## the gas-phase reaction SiBr3CH3 → SiBr2CH3 + Br
rev-vdW-DF2//PBE0-D3(BJ) results
remark: not checked against measurements
enthalpy change for the reaction at 298 K: 367.2 kJ mol⁻¹

## adatom of silicon on the (111)-oriented molybdenum surface, 1.9 Si atoms/nm², most stable site
RPBE on rescaled rev-vdW-DF2 geometries results
remark: the same calculation in rev-vdW-DF2 missed its lab check on pure metals
adsorption energy (Si taken from solid Si, negative if exothermic): -1.58 eV

## gas-phase bond fission of SbOF3 yielding SbOF2 + F
CCSD(T)//ωB97X-D3(BJ) results
remark: not checked against measurements
bond dissociation energy D_0: 4.00 eV

## homogeneous gas-phase silylation step RhCl(CO)2 + SiH4 → Rh(SiH3)(CO)2 + HCl
r2SCAN-D4//ωB97X-D3(BJ) results
remark: not checked against measurements
molar reaction enthalpy Δ_rH at T = 298 K: 37.1 kJ mol⁻¹

## electron-impact cracking of Ru(O)H gas to RuO⁺ + H + 2e⁻
r2SCAN-D4//ωB97X-D3(BJ) results
remark: not checked against measurements; a ground state's spin is unsure
thermodynamic threshold (T = 0 K): 11.95 eV

## baddeleyite-type HfO2, N_O center, on the O site with 3 Hf neighbours at a mean 2.08 Å, net spin 1 μB at charge +4 and 0 μB at charge +3, in a metastable form at charge +3
HISS results
remark: it has rearranged away from the named sites; one charge is never the lowest (negative U); the host also self-traps holes; such values missed their lab check
vertical emission energy for radiative capture of a hole by the defect in charge state +3: 0.29 eV
vertical photoionisation energy for hole release from charge state +4: 4.12 eV

## InGaZnO4 in the amorphous state, Ga atom (neighbours O at 1.84, 1.84 and 1.86 Å; nearest metal Zn at 2.80 Å; 1.63 Å from the defect) with the most spin in its sphere at an O vacancy (charge +1; the missing O was bonded to 2 Ga and 2 Zn; nearest metals Ga at 1.6 Å, Zn at 1.9 Å, Zn at 2.4 Å, Ga at 2.4 Å and Zn at 3.5 Å)
HSE06 on r2SCAN geometries results
remark: a learned potential made the glass; this form is never the stable one in HSE06
s-orbital spin population in the atom's PAW sphere: 0.063 electrons
l = 1 projected spin population in the atom's PAW augmentation sphere: 0.094 electrons
d-projected spin population within the atomic PAW sphere: 0.014 electrons

## Hf3Si2 [P4/mbm], r2SCAN structure
DFT-PBEsol results
average Fermi velocity: 3.58 ×10⁵ m/s

## amorphous ternary oxide containing gallium and zinc in a mole ratio of 1 to 1, O atom (bonded to 2 Ga and 1 Zn; 2.65 Å from the defect) at an O vacancy (charge 0; the missing O was bonded to 1 Ga and 2 Zn; nearest metals Ga at 1.4 Å, Zn at 1.6 Å, Zn at 2.2 Å, Ga at 3.1 Å and Ga at 3.5 Å)
HSE06 on r2SCAN geometries results
remark: such values missed their lab check; a learned potential made the glass
¹⁷O C_Q: 5.40 MHz

## H_i near the pseudomorphic Si0.5Ge0.5/Si(001) interface, 4.1 Å into the Si from interface 1, bonded to 2 Si at charge +1, bonded to 1 Si at charge -1
HISS results
remark: one site in one model; the same calculation in HSE06 missed its lab check
+1/-1 trap level above the Si0.5Ge0.5 valence band edge: 0.51 eV

## Ru(0001), with a quarter layer of O in hcp hollows (2×2), surface O atom (bonded to 3 Ru, and to Pt of the adsorbate; 0.1 Å above the adsorbate-free surface's top heavy atom) beside intact adsorbed Pt(MeCp)Me3, coverage 0.99 per nm²
RPBE ΔSCF on r2SCAN+rVV10 geometries results
remark: its lab check passed, but had no case like this; partly dissociated, with a bond stretched by over 18%
E_B(O 1s) (E_F = 0, calibrated to one experimental line): 530.46 eV

## layered hexagonal (held flat) GaN with Mg on 16.7% of the cation sites and Ti on 16.7% of the cation sites, stress-free, one quasi-random Ga32Mg8Ti8N48 cell
r2SCAN+rVV10 results
mean Bader net atomic charge on gallium: 1.70 e
mean Bader net atomic charge on magnesium: 1.71 e
mean Bader net atomic charge on titanium: 2.06 e
mean Bader net atomic charge on nitrogen: -1.76 e

## diamond (C), C_i-C_i complex, charge +1, spin 1/2, about C2h symmetry, nucleus: C with 4 C at 1.55 to 1.65 Å, 2.4 Å from the atom with the most spin, mean of 2 alike
hybrid DFT (HSE06) results
¹³C hyperfine tensor eigenvalue with the smallest absolute value: 38.3 MHz
principal ¹³C hyperfine coupling constant of intermediate magnitude: 39.1 MHz
largest-magnitude principal value of the ¹³C hyperfine tensor: 42.9 MHz
part of the ¹³C hyperfine constant a_iso due to core-electron spin polarization: 0.46 MHz

## surface-hydroxylated (0001) α-Al2O3 (areal density of bridging OH = 15.3 nm⁻²), adsorbed product of the step O-H* + O-ZrCl3* → (O)2ZrCl2* + HCl (earlier: ZrCl4 binds at O-H and loses Cl as HCl), coverage 0.73 per nm²
r2SCAN on r2SCAN+rVV10 geometries results
remark: the product may have lower forms
adsorbate-induced vacuum level shift relative to the adsorbate-free surface: 1.40 eV

## Ge-I, Co_Ge center, net spin 1 μB at charge 0 and 2 μB at charge -1
HISS results
remark: may be a broken-symmetry spin state; depends on the cell's size; this method missed its lab check
(0/−) defect level above the top of the valence band: 0.17 eV
(0/−) defect level below the bottom of the conduction band: 0.89 eV
measured: Ge (Fd-3m): defect level above the valence band 0.25 eV (for Co, acceptor, first level), defect level below the conduction band 0.31 eV (for Co, acceptor)

## interstitial oxygen in amorphous indium gallium oxide (In:Ga = 1:1), charge -2, as an oxide ion, with O bonded to Ga at 1.99 Å, Ga at 2.02 Å, Ga at 2.09 Å, In at 2.22 Å
DFT (r2SCAN) results
remark: a learned potential made the glass
wavenumber of the highest harmonic normal mode of the defect in a frozen host: 525 cm-1
Bader charge on that O atom: -1.32 e

## NiSi [Pnma], MnP-type structure, axes b < a < c, in biaxial tension in (100), equal strains in the plane, free along its normal
DFT (r2SCAN) results
ε_⊥ at biaxial strain ε_∥ = 7%: -5.8 %
ε_⊥ at biaxial strain ε_∥ = 7.2%: -6.1 %
ε_⊥ at biaxial strain ε_∥ = 7.5%: -6.6 %
ε_⊥ at biaxial strain ε_∥ = 8%: -7.1 %

## gas-phase dissociative electron attachment e⁻ + GeMe3(NC4H8) → GeMe3 + NC4H8⁻, ligand: pyrrolidino
ωB97M-V//ωB97X-D3(BJ) results
remark: not checked against measurements
thermodynamic threshold (T = 0 K): 2.72 eV

## body-centered cubic Ta, diffusion of the Ru_Ta-V_Ta complex, path: the lowest for long-range travel
DFT (r2SCAN) results
activation barrier for hopping: 2.01 eV

## antipolar orthorhombic (Pbca) HfO2 with Ca on 3.12% of the cation sites and compensating vacancies on 1.56% of the O sites, clamped to the polar phase's (001) plane at +2% biaxial strain, in its own lowest orientation, one quasi-random Hf31CaO63 cell
r2SCAN+rVV10 results
cell volume normalised by the number of cation sites: 33.69 Å^3
in-plane film stress, averaged over the two in-plane directions (tensile > 0): 6.5 GPa

## ZrO2(-111) (monoclinic, clean surface), Hf atom (in C6H18HfN3; bonded to 3 N, and to 3 O of the surface) of the adsorbed product of the step Hf(NMe2)4 → Hf(NMe2)3* + NMe2*, coverage 0.75 per nm²
HSE06 ΔSCF on r2SCAN+rVV10 geometries results
remark: its lab check passed, but had no case like this; its calibration, in a metal, may not carry over; the product may have lower forms; less sure for a transition metal in a compound
BE(Hf 4f7/2) relative to E_vac of the surface prior to adsorption (single-line experimental calibration): 20.90 eV

## gaseous PbI2⁻, doublet, anion of: lead diiodide
ωB97X-D3(BJ) results
Pb(center)–I(ligand) distance: 2.875 angstrom
angle I-Pb-I: 100 deg

## 180°-twisted (antiparallel) PtSe2 bilayer whose stacking slides from AbC AcB to AbC BaC, under a vertical pressure of 8 GPa, sites lettered from the bottom, anions in capitals
optB86b-vdW results
remark: not checked against measurements; sensitive to the choice of valence shells
shear domain wall energy (Frenkel-Kontorova model): 1.624 eV/nm
tensile DW energy (FK model): 2.709 eV/nm
tensile domain wall width (Frenkel-Kontorova model): 2.51 nm

## reactant complex (RC) for MoCl4 + CH3CH(CH3)OH → Mo(CH3CH(CH3)O)Cl3 + HCl (protolysis, gas phase), triplet
r2SCAN-D4//ωB97X-D3(BJ) results
remark: not checked against measurements
enthalpy relative to the separated reactants at 298 K: -77.2 kJ mol⁻¹